Calculated properties

příbramite (CuSbSe$_{2}$) (space group Pnma, No. 62), point defect F$_\text{Se}$, Wyckoff position 4c at (0.38, 0.25, 0.6), growth conditions giving the defect its lowest formation energy by r2SCAN+rVV10 with HSE06 band edges -> formation energy with Fermi level in mid gap 1.25 eV
InGaAs2 (space group I-42d), Er on In's site, in the growth that favours it most by r2SCAN+rVV10 with HSE06 band edges -> formation energy with Fermi level in mid gap 1.78 eV
Bi$_{4}$P$_{6}$Se$_{18}$ (space group P$\bar{1}$, No. 2), point defect F$_\text{Se}$, most favourable growth environment for this defect, position 2i, (x, y, z) = (0.17, 0.78, 0.3) by r2SCAN+rVV10 with HSE06 band edges (remark: further charges may be stable) -> formation energy with Fermi level in mid gap 0.60 eV
BaSe$_{2}$ (space group C2/c, No. 15), point defect F$_\text{Se}$, in the growth regime where the defect forms most readily by r2SCAN+rVV10 with HSE06 band edges -> formation energy with Fermi level in mid gap 1.14 eV